{"compound": "orthorhombic CoNiGe2", "space_group": "Pmn21", "system": "(010) face, film 21.3 angstroms in thickness", "method": "r²SCAN", "work function Φ [eV]": 4.8}
{"compound": "B20 PtAl", "space_group": "P213", "system": "(001) face, film 7.4 angstroms in thickness", "method": "PBE", "work function Φ [eV]": 4.5}
{"compound": "orthorhombic RhCo", "space_group": "Pmmn", "system": "(100) face, film 9.1 angstroms in thickness", "method": "optB88-vdW", "work function Φ [eV]": 4.5}
{"compound": "trigonal TiNb3Ru6Al2", "space_group": "P-3m1", "system": "(10-10) face, film 11.3 angstroms in thickness", "method": "rev-vdW-DF2", "work function Φ [eV]": 4.2}
{"compound": "Sn2Ge2H", "system": "free-standing 2D crystal, chlorine replacing the outermost hydrogen", "method": "PBEsol", "remark": "doubtful", "work function Φ [eV]": 6.3}
{"compound": "monoclinic BaAu2PbO4", "space_group": "C2/m", "system": "(010) face, film 9.5 angstroms in thickness", "method": "PW91", "remark": "doubtful", "work function Φ [eV]": 4.4}
{"compound": "Ru", "space_group": "Fm-3m", "system": "(111) surface, 15.4 Å film", "method": "PBEsol", "work function Φ [eV]": 5.2, "experiment": "Ru (P63/mmc): work function 4.8 eV (polycrystal, preferred literature value)"}
{"compound": "CuSe2", "space_group": "Pnnm", "system": "(010) surface, 12.2 Å film", "method": "PBE", "work function Φ [eV]": 5.0}
{"compound": "PtAgCuZn", "space_group": "Pmm2", "system": "(110) surface, 11.2 Å film", "method": "optB86b-vdW", "remark": "doubtful: the k-mesh, or the interpolation on it, may be too coarse", "work function Φ [eV]": 5.1}
{"compound": "monoclinic IrCoSi2", "space_group": "P21", "system": "(100) face, film 9.1 angstroms in thickness", "method": "RPBE", "work function Φ [eV]": 4.7}
{"compound": "monoclinic La2C2IBr", "space_group": "Cm", "system": "free-standing 2D crystal, thickness 1 layer", "method": "PBE+D4", "remark": "doubtful", "work function Φ [eV]": 4.9}
{"compound": "trigonal Pb2SnSe3", "space_group": "P-3m1", "system": "(11-20) face, film 6.4 angstroms in thickness", "method": "revTPSS", "work function Φ [eV]": 4.0}
{"compound": "TaW", "system": "(100) film, about 11 Å thick, with Ru for the outermost W", "method": "r²SCAN", "work function Φ [eV]": 3.9}
{"compound": "tetragonal YAg2", "space_group": "I4/mmm", "system": "(100) face, film 9.1 angstroms in thickness", "method": "PW91", "work function Φ [eV]": 3.5}
{"compound": "bcc Fe", "system": "(001) face, film 8.4 angstroms in thickness", "method": "optB88-vdW", "work function Φ [eV]": 4.3, "experiment": "work function 4.4 eV ((001) face, approximate value)"}
{"compound": "trigonal Si2CGe", "space_group": "P3m1", "system": "(11-20) face, film 8.7 angstroms in thickness", "method": "LDA", "work function Φ [eV]": 4.5}
{"compound": "TaNbWC3", "space_group": "I4mm", "system": "(110) surface, 8.8 Å film", "method": "LDA", "work function Φ [eV]": 4.1}
{"compound": "cubic W4GaS8", "space_group": "F-43m", "system": "(001) face, film 4.9 angstroms in thickness", "method": "PW91", "work function Φ [eV]": 4.4}
{"compound": "FeCoNi", "system": "film with its surfaces parallel to the (010) planes, approximately 9 Å thick, indexed in the ordered unit cell, with Ru on the outermost Fe sites", "method": "r²SCAN", "work function Φ [eV]": 4.8}
{"compound": "trigonal PtSeTe", "space_group": "P3m1", "system": "(11-20) face, film 9.8 angstroms in thickness", "method": "PBE", "work function Φ [eV]": 5.0}
{"compound": "hexagonal WAs", "space_group": "P63mc", "system": "(10-10) face, film 7.9 angstroms in thickness", "method": "LDA", "work function Φ [eV]": 4.7}
{"compound": "AuPt", "system": "film with its surfaces parallel to the (110) planes, ≈8 Å thick, Au → Al substitution at the outermost Au sites", "method": "LDA", "work function Φ [eV]": 5.0}
{"compound": "AuIn2", "system": "film with its surfaces parallel to the (111) planes, ≈11 Å thick, In → Al substitution at the outermost In sites", "method": "PBE", "work function Φ [eV]": 4.2}
{"compound": "monoclinic HfTi", "space_group": "C2", "system": "(100) face, film 10.5 angstroms in thickness", "method": "PBEsol", "work function Φ [eV]": 3.8}
{"compound": "monoclinic Nb2WMo2", "space_group": "C2/m", "system": "(100) face, film 19.5 angstroms in thickness", "method": "revPBE", "work function Φ [eV]": 3.1}
{"compound": "NiAs-type PtSn", "space_group": "P63/mmc", "system": "(10-10) surface, 14.3 Å film", "method": "WC", "work function Φ [eV]": 4.4}
{"compound": "monoclinic AgAl3", "space_group": "C2/m", "system": "(010) face, film 4.4 angstroms in thickness", "method": "PBE+D3(BJ)", "work function Φ [eV]": 4.3}
{"compound": "HfSnS4", "system": "Cl substituting for S (next to 2 Hf and 1 Sn) in a sheet, 12.5% Cl", "method": "PBE", "work function Φ [eV]": 5.4}
{"compound": "tetragonal RuRhCo2", "space_group": "P4/mmm", "system": "(110) face, film 7.4 angstroms in thickness", "method": "optB88-vdW", "work function Φ [eV]": 4.8}
{"compound": "rhombohedral SnHgS2", "space_group": "R3m", "system": "free-standing 2D crystal, layer count 3", "method": "rSCAN", "remark": "doubtful", "work function Φ [eV]": 6.7}
{"compound": "NiAl2", "space_group": "P-3m1", "system": "(11-20) surface, 7.0 Å film", "method": "PBEsol", "work function Φ [eV]": 4.3}
{"compound": "rhombohedral HfZrRu2Sb2", "space_group": "R3m", "system": "(11-20) face, film 6.6 angstroms in thickness", "method": "PBE", "remark": "doubtful: the cell's symmetry or starting geometry may have kept it from a lower structure", "work function Φ [eV]": 3.7}